Computed values

| compound | space group | system | method | magnetic moment on the Na atom [μB] | Ω_rel [Å³] | closest Na-C contact [Å] | closest Na-Al contact [Å] |
|---|---|---|---|---|---|---|---|
| Ta₂AlC | P6₃/mmc | sodium dopant on a tantalum site | DFT (r2SCAN) | 0 | 4.7 | 2.33 | 2.78 |